First-principles data

PBE run on ZrRuTe [F-43m] finished: net moment = 0.00 μB/atom
PBE run on CrOF [Pmn2_1] finished: net moment = 0.00 μB/atom
r2SCAN+U run on MnZrV2O8 [C2/m] finished: net moment = 0.00 μB/atom
r2SCAN+U+rVV10 run on Sr3Co2O5Br2 [Imm2] finished: net moment = 0.00 μB/atom
r2SCAN+U run on Mn11SiO24 [Pmmm] finished: net moment = 0.08 μB/atom
r2SCAN run on ScNiGa2 [Cmcm] finished: net moment = 0.00 μB/atom
r2SCAN run on LaEuAs [I4/mmm] finished: net moment = 2.54 μB/atom
r2SCAN+U run on Mn2VO6 [P1] (remark: the magnetic order is undecided) finished: net moment = 0.00 μB/atom